Calculated properties

Q: What does DFT-PBE give for a (110)-oriented film of W (~11 Å thick)?
A: The unit cell dimension a is 3.186 angstrom, the unit-cell edge length b is 4.506 angstrom, the avg. NN distance rNN is 2.704 angstrom and the thickness between the outermost atoms is 8.849 angstrom.

Task: estimate the DFT-PBE result for BiYNa [I4/mmm].
Answer: unit cell dimension a 4.487 angstrom, unit cell dimension c 17.61 angstrom, mass density 6.011 g/cc, avg. NN distance rNN 3.159 angstrom and closest atom–atom distance 3.152 angstrom

Task: estimate the DFT-PBE result for Zn substituting for Al in VAlO4 [P63mc] (1 out of 6).
Answer: unit cell dimension a 5.712 angstrom, unit cell dimension c 9.343 angstrom, mean distance between the dopant and its 4 nearest neighbours 1.931 angstrom and volume change per atom 2.441 %

Q: What does DFT (LDA) give for Y4SeSTe4 [Imm2]?
A: The unit cell dimension a is 4.440 angstrom, the unit-cell edge length b is 19.18 angstrom, the unit cell dimension c is 7.697 angstrom, the mass density is 4.950 g/cc, the avg. NN distance rNN is 2.852 angstrom and the closest atom–atom distance is 2.515 angstrom.

Q: What does DFT-PBEsol give for vanadium substituting for Nb (site 5 of 7) in ordered Ta0.125Nb0.875N [Pmm2] (7.14% V-doped)?
A: The unit cell dimension a is 2.946 angstrom, the unit-cell edge length b is 5.488 angstrom, the unit cell dimension c is 10.20 angstrom, the mean distance between the dopant and its 6 nearest neighbours is 2.151 angstrom and the volume change per atom is -1.140 %.

Task: estimate the DFT-PBEsol result for Zr substituting for Hf in HfMo2 [Fd-3m] (1 in 8).
Answer: unit cell dimension a 7.500 angstrom, mean distance between the dopant and its 16 nearest neighbours 3.148 angstrom and volume change per atom 0.188 %

Task: estimate the PBE+D3(BJ) result for PtSnS4 [P3m1].
Answer: unit cell dimension a 3.606 angstrom and unit cell dimension c 21.80 angstrom

Task: estimate the DFT-PBEsol result for ZnBeS2 [R3m].
Answer: unit cell dimension a 3.606 angstrom, unit cell dimension c 17.76 angstrom, mass density 3.451 g/cc, avg. NN distance rNN 2.151 angstrom and closest atom–atom distance 2.079 angstrom

Task: estimate the DFT-r2SCAN result for Zn3Mg4O7 [C2/m].
Answer: unit cell dimension a 9.482 angstrom, unit-cell edge length b 4.227 angstrom, unit cell dimension c 6.687 angstrom, mass density 5.071 g/cc, avg. NN distance rNN 2.099 angstrom and angle β between the conventional lattice vectors a and c 97.94 °

Task: estimate the DFT-PBEsol result for a (100) film of ZrTiSi2 (about 7 Å thick (on the ordered crystal's own axes)).
Answer: unit cell dimension a 5.141 angstrom, unit-cell edge length b 6.697 angstrom, avg. NN distance rNN 2.490 angstrom and thickness between the outermost atoms 5.712 angstrom

Task: estimate the DFT-r2SCAN result for Sb substituting for Se in chalcopyrite AgGaSe2 [I-42d] (1 in 20).
Answer: unit cell dimension a 6.029 angstrom, unit cell dimension c 11.05 angstrom, mean distance between the dopant and its 4 nearest neighbours 2.642 angstrom and volume change per atom 0.939 %

Task: estimate the DFT-PBE result for Sc substituting for Zr in ordered Hf0.5Zr0.5O2 [P-4m2] (1 out of 4).
Answer: unit cell dimension a 3.619 angstrom, unit cell dimension c 5.224 angstrom, mean distance between the dopant and its 4 nearest neighbours 2.089 angstrom and volume change per atom -0.170 %

Task: estimate the DFT-PBEsol result for NbZr2N3 [P-3m1].
Answer: unit cell dimension a 3.182 angstrom, unit cell dimension c 7.747 angstrom, mass density 7.759 g/cc, avg. NN distance rNN 2.236 angstrom and closest atom–atom distance 2.216 angstrom

Q: What does rVV10 give for GeBiSbS4 [R3m]?
A: The unit cell dimension a is 3.991 angstrom, the unit cell dimension c is 37.51 angstrom, the mass density is 5.118 g/cc, the avg. NN distance rNN is 2.739 angstrom and the average nearest-neighbor distance around Ge (CN = 6) is 2.768 angstrom.

Task: estimate the DFT-PBEsol result for a 2D sheet of PbSe.
Answer: unit cell dimension a 4.332 angstrom, avg. NN distance rNN 2.780 angstrom, thickness between the outermost atoms 2.800 angstrom and average nearest-neighbor distance around Se (CN = 5) 3.007 angstrom

Q: What does rev-vdW-DF2 give for ordered W0.5Mo0.5Se0.5Te1.5 [Cm]?
A: The unit cell dimension a is 28.28 angstrom, the unit-cell edge length b is 3.476 angstrom and the unit cell dimension c is 6.023 angstrom.